First-principles data

acetic acid adsorbed on amorphous SiO2 with 4.1 Si-CH3 per nm² (not dissociated, surface concentration 0.69E14 cm-2) was studied in CCSD(T)-corrected RPA+rSE//r²SCAN+rVV10 (remark: not checked against measurements; one small patch, and a learned potential made the glass; at best metastable, as a reacted form is lower in r2SCAN+rVV10), where its adsorption energy (negative if bound) equals -0.53 eV.

Within RPBE-D3//r²SCAN+rVV10, PH3 adsorbed on Si(100)-(2×1), with one NH2 and one H on each dimer, and every NH2 on the same side of the row (coverage 0.85 per nm², intact) (remark: not checked against measurements) is found to have an adsorption energy (negative if bound) of -0.20 eV.